Simulation summary

4H-silicon carbide, Ir replacing Si (Ir_Si), 4H polytype, charge -2, spin 3/2, on the hexagonal site of Si, about C3v symmetry, nucleus: C with 4 Si at 1.87 to 1.90 Å, 4.8 Å from the atom with the most spin, mean of 3 alike by HSE => smallest-magnitude principal value of the ¹³C hyperfine tensor 3.55 MHz, principal ¹³C hyperfine coupling constant of intermediate magnitude 3.55 MHz, largest-magnitude principal value of the ¹³C hyperfine tensor 4.66 MHz, core contribution to A_iso(¹³C) -0.16 MHz
carbon (#227), substitutional Cd (Cd_C), charge 0, spin 1, about C3v symmetry, nucleus: C with 4 C at 1.52 to 1.55 Å, 2.29 Å from the atom with the most spin, mean of 6 alike by HSE => smallest-magnitude principal value of the ¹³C hyperfine tensor 13.1 MHz, principal ¹³C hyperfine coupling constant of intermediate magnitude 13.2 MHz, largest-magnitude principal value of the ¹³C hyperfine tensor 20.2 MHz, core contribution to A_iso(¹³C) -2.10 MHz